Calculated properties

When a Ga atom (neighbours O at 1.81, 1.84 and 1.92 Å; H at 1.63 Å; nearest metal Zn at 2.95 Å; 1.63 Å from the defect) at an O vacancy holding one H (charge +1; as H on metal; the missing O was bonded to 2 Ga and 1 Zn; nearest metals Zn at 2.0 Å, Ga at 2.5 Å, Ga at 3.3 Å, In at 3.6 Å and In at 3.7 Å) in amorphous InGaZnO4 of low density (4.75 g/cm³) is calculated with DFT-r2SCAN (remark: such values missed their lab check; a learned potential made the glass; includes a lasting rearrangement of the glass), the C_Q(⁷¹Ga) is -19.5 MHz and the electric field gradient asymmetry parameter is 0.80.
When a Ga atom (bonded to 5 O; to 6 O without the defect; 2.13 Å from the defect) at an O vacancy holding one H (charge +1; as H on metal; the missing O was bonded to 4 Ga; nearest metals Ga at 1.8 Å, Ga at 2.1 Å, Ga at 2.2 Å, Ga at 2.3 Å and Ga at 3.4 Å) in amorphous-phase Ga2O3 is calculated with DFT-r2SCAN (remark: such values missed their lab check; a learned potential made the glass), the C_Q(⁷¹Ga) is -19.7 MHz and the electric field gradient asymmetry parameter is 0.33.
When a Ga atom (bonded to 4 O; 3.80 Å from the defect) at interstitial H (charge +1; as a hydroxyl; nearest metals In at 2.6 Å, In at 2.6 Å, In at 2.8 Å, In at 2.9 Å and In at 3.1 Å) in amorphous In-Ga-Zn-O (In:Ga:Zn = 3:1:1) is calculated with LAK on r2SCAN geometries (remark: such values missed their lab check; a learned potential made the glass; the sign means little, as η is near 1), the C_Q(⁷¹Ga) is -13.1 MHz.
We ran HSE06 on r2SCAN geometries on a Ga atom (bonded to 4 O at 1.84 to 1.90 Å) in amorphous Ga-Zn oxide (Ga:Zn = 2:1) (defect-free, quenched sample 1) (remark: such values missed their lab check; a learned potential made the glass) and found that its C_Q(⁷¹Ga) is 16.8 MHz.
When a Ga atom (bonded to 4 O at 1.83 to 1.91 Å) in amorphous In-Ga-Zn-O (In:Ga:Zn = 1:3:2) (undefected host, quenched structure no. 2) is calculated with LAK on r2SCAN geometries (remark: such values missed their lab check; a learned potential made the glass), the C_Q(⁷¹Ga) is -14.8 MHz.
We ran HSE06 on r2SCAN geometries on a Ga atom (with a share of the trapped electrons; neighbours O at 1.85, 1.85 and 1.97 Å; nearest metal In at 2.77 Å; 5.24 Å from the defect) at interstitial H (charge -1; as a hydroxyl; nearest metals Ga at 2.4 Å, Zn at 2.6 Å, Ga at 2.6 Å, Ga at 2.6 Å and In at 2.9 Å) in amorphous In-Ga-Zn oxide (In:Ga:Zn = 2:1:1) (remark: such values missed their lab check; a learned potential made the glass; the structure isn't a minimum in HSE06; metals trap two of the electrons, and in HSE06 such forms are almost never as stable as charge +1; includes a lasting rearrangement of the glass) and found that its C_Q(⁷¹Ga) is 17.1 MHz and its electric field gradient asymmetry parameter is 0.68.